First-principles data

VCo₃Zn₂ [P3̄m1]
functional: r2SCAN
site magnetic moment (max.): 1.35 μB
μ0M: 0.00 T
abs((N_↑ − N_↓)/(N_↑ + N_↓)) at EF: 0.00 %

K₄Mg₂TiIrO₆F₆ [I4/mmm]
functional: r2SCAN+rVV10
shear modulus μ: 80 GPa
Young's modulus (Y): 196 GPa

YGeRuO₆ [P3̄1c]
functional: r2SCAN
volume: 11.9 Å3/atom

Li3Be2(PO4)F4 [C2], no spin
functional: r2SCAN
enthalpy of formation: -2.98 eV/atom